MnNi5P (space group P4/mmm), (001) surface | DFT-r2SCAN | surface formation energy 2.0 J m-2
Ca3SbBO3 (space group P63/mmc) | r2SCAN+rVV10 | atomic volume 18 Å^3/atom
AlSi31O64 (space group No. 5) | DFT-r2SCAN | E_form -3.0 eV/atom
Mg3WO6 (space group No. 146) | r2SCAN+rVV10 | atomic volume 10 Å^3/atom
Be5Te3Se2 (space group No. 119) | DFT-r2SCAN | rigidity modulus 47 GPa | modulus of elasticity 114 GPa
monticellite (CaMgSiO4), ruthenium atom occupying a magnesium lattice site (Ru_Mg) | the study of a defect in HSE06 (in r2SCAN's lattice) | HSE06 donor charge transition level below the conduction band minimum 3.17 eV | HSE06 acceptor ionisation energy of the defect, measured from the top of the valence band 5.91 eV | deepest defect level from the nearest band edge (HSE06) 3.17 eV
Ag2GaBSe4 (space group I-4), neutral Ag vacancy | r2SCAN+rVV10 | net magnetic moment of the vacancy supercell relative to the pristine supercell 0.00 μ_B
Rb3NbSe4 (space group No. 62) | r2SCAN+rVV10 | magnetic moment 0.0 Bohr magnetons per atom